When V3Te2Se2 in C2/m (ferromagnetic) is calculated with GGA-PBEsol, the density of states within about 0.4 eV of the Fermi energy is 0.640 states/eV per atom, the degree of spin polarisation around EF is 7.46 % and the maximum site-projected spin moment is 1.430 Bohr magnetons.
We ran r2SCAN+D3(BJ) on Hf3TiS2Se6 in P3m1 (remark: doubtful) and found that its conduction-band effective mass is 0.36 m0.
When HfTa3C4 in C2/m is calculated with MACE-MPA-0 (machine-learned potential), the lowest optical phonon frequency at Γ (imaginary shown as negative) is 98.98 1/cm.
We ran HSE06 on CoPd2PtNi4 in P4/mmm and found that its net magnetization is 0.84 μB per atom.
We ran LAK on zirconium monogermanide in P63/mmc (initial structure: NiAs type) and found that its density of states within about 0.2 eV of the Fermi energy is 0.335 states/eV per atom and its average vF is 4.683 10⁵ m/s.
When CSe2 in Pa-3 (at 1.5 GPa) is calculated with r2SCAN+rVV10, the a-axis lattice constant is 6.776 Å, the ρ is 3.629 g cm⁻³, the mean nearest-neighbour distance is 1.690 Å, the shortest C–X distance (X in the first shell) is 1.690 Å, the longest C–X distance (X = first-shell neighbor) is 1.690 Å and the relative volume variation is -11.69 %.
We ran PET-MAD-S 1.6 (machine-learned potential) on HfZrAg in I4mm and found that its bulk elastic modulus is 100 GPa.
We ran HSE06+D3(BJ) on C30H20OS in P-1 and found that its calculated minimum direct energy gap is 2.012 eV.
We ran LDA on Pt5Cu in Cmmm and found that its density of states within about 0.2 eV of the Fermi energy is 1.057 states/eV per atom.
When Ti2NbTe4 in C2/m is calculated with GGA-PBEsol, the cell volume per atom is 23.0 Å3/atom.
When wurtzite indium arsenide (shear strain of +4.5% between the [0001] and [1-100] directions) is calculated with PET-OMat-S (machine-learned potential), the E_strain is 3.916 meV/atom and the shear component of the stress tensor is 0.953 GPa.
When epsilon-dititanium nitride in P42/mnm (+2.4% (110) biaxial strain, out-of-plane dimension fixed) is calculated with GGA-PBEsol, the density of states within about 0.2 eV of the Fermi energy is 0.511 states/eV per atom, the E_strain is 22.03 meV/atom and the average in-plane stress (σxx + σyy)/2 (tensile > 0) is 11.72 GPa.
When Ti2Ir2Zn in P4/mbm is calculated with MACE-MPA-0 (machine-learned potential), the enthalpy of formation is -0.62 eV/atom.
We ran HSE06 on PbZn3Se2Te2 in Pmm2 (using the CdZn3Se2Te2 cell parameters) and found that its calculated minimum direct energy gap is 1.958 eV.
We ran r²SCAN on KBe2BO3F2 in R32 (R32 starting configuration) and found that its enthalpy of formation is -3.07 eV/atom.
We ran HSE06+D3 on C18H10Cl2P2 in P21/c and found that its ρ is 1.504 g cm⁻³, its mean nearest-neighbour distance is 1.260 Å, its a-axis lattice constant is 14.62 Å, its b-axis length is 7.426 Å, its unit-cell parameter c is 7.326 Å and its β (conventional cell) is 94.48 degrees.
We ran HSEsol on Ti4MnSe8 in R-3m and found that its net magnetization is 0.38 μB per atom.
We ran HSE06 on Pb2HgTe3 in Immm and found that its calculated band gap is 0.00 eV.
When M'-lutetium tantalate (-2% equibiaxial strain in (100)) is calculated with GGA-PBEsol, the conduction-band effective mass is 1.82 m0.
We ran WC on Nb2MoO8 in Cmm2 and found that its calculated band gap is 1.42 eV.
When ZrSnSe4 in Imm2 is calculated with r2SCAN+rVV10, the a-axis lattice constant is 3.804 Å, the b-axis length is 5.617 Å, the unit-cell parameter c is 14.92 Å, the ρ is 5.478 g cm⁻³ and the mean nearest-neighbour distance is 2.594 Å.
We ran GGA-PBEsol on Cd5ZnS3Se3 in P3m1 and found that its conduction-band effective mass is 0.09 m0.
When Na2SnBrI3 in I4mm is calculated with N12, the cell volume per atom is 43.3 Å3/atom.
We ran rVV10 on Ta2MoSe4Te2 in P3m1 (remark: without LO-TO splitting) and found that its maximum zone-center phonon frequency (no LO-TO splitting) is 274 1/cm.